Computed values

Compound & Space group & Case & Functional & Remark & Result \\
\hline
antipolar o-Hf0.5Zr0.5O2 (Pbca) with 18.8% Cr cation substitution compensated by 4.69% vacancies on the O sublattice & - & stress-free, one quasi-random Hf13Zr13Cr6O61 cell & r2SCAN+rVV10 & not checked against measurements & relative energy with respect to the ferroelectric Pca2_1 phase 16.2 meV per formula unit \\
zincblende GaAs & - & cobalt interstitial defect, charge +1, 2 unpaired electrons & r2SCAN meta-GGA & - & distance between Co and its 4 nearest Ga neighbours 2.55 Å; longitudinal force constant ΦL(Co–Ga) for the 4 Ga atoms nearest to Co 2.2 eV/Å²; distance between Co and its 6 nearest As neighbours 2.84 Å; longitudinal force constant ΦL(Co–As) for the 6 As atoms nearest to Co 0.7 eV/Å² \\
MgO & Fm-3m & complex of a scandium atom occupying a magnesium lattice site and a scandium atom occupying a magnesium lattice site, charge 0, spin 1, about D2h symmetry, nucleus: O with 5 Mg at 2.06 to 2.13 Å and 1 Sc at 2.17 Å, 2.17 Å from the atom with the most spin, mean of 4 alike & PBEsol on HSE06 geometries & - & isotropic ¹⁷O hyperfine constant A_iso -3.59 MHz; ¹⁷O dipolar hyperfine coupling T (A∥ = a_iso + 2T) -1.45 MHz; CQ(¹⁷O) -0.64 MHz; ∫(ρ↑ − ρ↓) dV over the atom's Voronoi cell 0.031 electrons \\
interstitial O near the interface of SiO2 on Si0.5Ge0.5(001) strained to Si & - & 3.7 Å into the amorphous SiO2 from interface 2, bonded to 1 O + 1 Si at charge 0, bonded to 2 Si at charge -2 & HSE06 hybrid DFT & one site in one model; one charge is only metastable; not converged with the cell's size; its depth differs with its charge; this method missed its lab check; includes rebonding & ΔQ = (Σ mi ΔR_i²)^½ between charge states -1 and -2 12.3 amu^½ Å \\
hexagonal La2O3 & P-3m1 & Ge on La's site next to Ge on La's site, charge +1, spin 1/2, about C1 symmetry, nucleus: La with 7 O at 2.31 to 3.03 Å, 4.89 Å from the atom with the most spin & r2SCAN on HSE06 geometries & this charge is never the stable one & ∫(ρ↑ − ρ↓) dV over the atom's Voronoi cell 0.005 electrons \\
amorphous 5:1:3 indium-gallium-zinc oxide & - & O atom (bonded to 3 In and 1 Zn; 3.35 Å from the defect) at an O vacancy (charge +2; the missing O was bonded to 2 In and 2 Zn; nearest metals In at 2.1 Å, Zn at 2.4 Å, In at 2.5 Å, Zn at 2.7 Å and Zn at 2.9 Å) & r2SCAN meta-GGA & not checked against measurements; a learned potential made the glass; includes a lasting rearrangement of the glass; without the cell's charged background, about 0.2 eV higher per unit of positive charge; with the core hole its sign may differ & initial-state chemical shift of the O 1s binding energy from its mean in the defect-free film 0.30 eV; initial-state contribution to the O 1s binding energy shift, referenced to the same atom with no defect present 0.01 eV \\
amorphous In-Ga oxide (In:Ga = 1:2) & - & Ga atom (bonded to 5 O; 3.10 Å from the defect) at interstitial H (charge +1; as a hydroxyl; nearest metals Ga at 2.3 Å, In at 2.7 Å, Ga at 3.1 Å, In at 3.3 Å and Ga at 3.3 Å) & r2SCAN meta-GGA & not checked against measurements; a learned potential made the glass; without the cell's charged background, about 0.2 eV higher per unit of positive charge; with the core hole its sign may differ & initial-state chemical shift of the Ga 1s binding energy from its mean in the defect-free film 0.45 eV; initial-state contribution to the Ga 1s binding energy shift, referenced to the same atom with no defect present 0.09 eV \\
fluorinated monoclinic HfO2(-111) surface at a F coverage of 18.3 nm⁻² & - & etch step *HfF4 + HF(g) → *HfF4-F + H (on 1 O) (HF splitting its H-F bond), at a site where one Hf atom starts bonded to O at 1.96, O at 1.98, O at 2.22, F at 2.01, F at 2.05, F at 2.14, F at 2.34 Å, 1.31 nm² cell & HSE06-D3(BJ)//r2SCAN+rVV10 & not checked against measurements; the surface is metastable, as it has a lower form & Ea from the adsorbed state 1.37 eV; apparent activation barrier relative to the separated reactants 0.65 eV; reverse barrier (from the adsorbed state) 0.43 eV \\
m-ZrO2 & - & tin atom occupying a zirconium lattice site, charge -1, spin 1/2, about C1 symmetry & HSE06 hybrid DFT & this charge is never the stable one & total oxygen spin population 0.49 electrons; total tin spin population 0.40 electrons; total zirconium spin population 0.12 electrons \\
aqueous Si(SiH3)3–Br + H2O reaction (Si–Br cleavage, cluster model of Si following a halogen etch) & - & no further explicit waters, etchant at 1 mol/L, direct path with no adduct & r2SCAN-D4/SMD//B3LYP-D4 & this method missed its lab check & G_rel of the reactant complex (RC) at 25 °C, with the infinitely separated reactants set to zero 18.0 kJ mol⁻¹; product-complex free energy at 25 °C, referenced to the free reactants 39.2 kJ mol⁻¹ \\
inward migration of nitrogen at the Ni/Si-terminated (010) surface of NiSi & - & axes b < a < c, the most weakly bound atom of an adsorbed layer of 5.2 N atoms/nm² (3 per cell), with the others left on the surface, from its most stable site on the surface to that up to 2.15 Å deep & r2SCAN+rVV10 + harmonic transition-state theory on rescaled rev-vdW-DF2 geometries and vibrations & not checked against measurements & log₁₀(k/s⁻¹) at 200 °C -15.2; log₁₀(k/s⁻¹) at 300 °C -10.3; log₁₀(k/s⁻¹) at 400 °C -6.8 \\
bare tetragonal SrTiO3(001), SrO-ended & - & ordered monolayer of the carboxylic acid C11H5F17O2 (R-COOH → RCOO* + H*, R = 1H,1H,2H,2H-perfluorodecyl, H* on a surface anion), 2.2 molecules per nm², 2 per cell & BEEF-vdW on rev-vdW-DF2 geometries & this kind of calculation missed its lab check; such changes were mostly too negative & work function shift ΔΦ on coating (vacuum-level step, excluding band bending) 1.66 eV \\
the aqueous oxidation of the Si-H bond of SiH(SiH3)2-H (a cluster model of silicon) by H2O2 & - & 6 further explicit waters, etchant at 1 mol/L, multistep oxidation & ωB97M-V/SMD//B3LYP-D4 & this method missed its lab check & gas-phase ΔEel part of the activation Gibbs energy at 25 °C 87.0 kJ mol⁻¹; continuum solvation component of the Gibbs free energy barrier at 25 °C 7.9 kJ mol⁻¹; ΔZPE‡ at 25 °C -0.9 kJ mol⁻¹; thermal enthalpy part of the Gibbs energy barrier at 25 °C -0.2 kJ mol⁻¹; entropy correction (-TΔS) to the Gibbs activation energy at 25 °C 51.7 kJ mol⁻¹ \\
amorphous InGaZnO4 with 6.9 OH per nm² & - & band of the skeletal bend at N bonded to two C and Si (mixed with the skeletal bend at Si bonded to two C, N and O; one mode per cell) at the reacting site before the step O-H* + O-SiMe2(NMe2)* → (O)2SiMe2* + HNMe2 (earlier: SiMe2(NMe2)2 binds at O-H and loses NMe2 as HNMe2), 1.2 nm² cell & DFT (PBEsol) & not checked against measurements; one small patch, and a learned potential made the glass; rough, from few k-points & IR band intensity per simulation cell (sum over both field directions parallel to the surface) 34 km/mol \\
ZrHfO4 & Pc & sulfur atom occupying an oxygen lattice site, on the O site with 2 Hf + 2 Zr neighbours at a mean 2.19 Å, net spin 0 μB at charge +4 and 1 μB at charge +3, in a metastable form at charge +3 & DD-r2SCAN & it has rearranged away from the named sites; one charge is never the lowest (negative U); one vibration describes it poorly; an unsure charge correction; such values missed their lab check & Huang–Rhys S of the final charge state +4 after a vertical transition at the geometry of charge state +3 68; energy of the effective phonon mode at charge +4, 1D configuration coordinate for the +4/+3 transition 40 meV; Huang–Rhys S of the final charge state +3 after a vertical transition at the geometry of charge state +4 63; energy of the effective phonon mode at charge +3, 1D configuration coordinate for the +4/+3 transition 32 meV \\
interstitial O atom close to the interface of a-Al2O3 with bixbyite-type In2O3(001) & - & 0.0 Å into the amorphous Al2O3 from interface 2, bonded to 1 Al + 1 In + 1 O at charge +2, bonded to 4 In at charge -2 & HISS & one site in one model; a metastable level in HSE06; the defect moves or rebonds away from this site; its depth differs with its charge; the same calculation in HSE06 missed its lab check & charge-transition level (-1/-2) above the valence band edge of bixbyite In2O3 2.56 eV \\